Q: What does WC give for TaCr5 [Cmmm] (remark: doubtful: it includes the strain energy of another functional's geometry)?
A: The E_form is 0.07 eV/atom.

Q: What does PBEsol+D3 give for monoclinic Ag₄AlGa₃Te₈ [C2, monoclinic]?
A: The hole effective mass (harmonic mean over directions) is 0.121 m_0.

Q: What does OFR2 give for tetragonal SnZn₄Se₅ [I4/mmm, tetragonal] (at p = 5 GPa)?
A: The average DOS within approximately ±0.2 eV of the Fermi level is 0.194 states/eV per atom.

Task: estimate the DFT (r2SCAN) result for Ti₂AlN MAX phase (under uniaxial strain of -1.6% in the [0001] direction).
Answer: average DOS within approximately ±0.2 eV of the Fermi level 0.441 states/eV per atom, strain energy 2.882 meV/atom and axial stress under uniaxial loading (tensile positive) -4.454 GPa